| formula | space group | theory | remark | energy of mixing from Ti3VO8 and W3VO8 in the Cm structure [meV/atom] |
|---|---|---|---|---|
| titanium tungsten vanadium oxide Ti₂WVO₈ | Cm | DFT (PBEsol) | doubtful: the cell and its end members may not have kept one structure | -15.29 |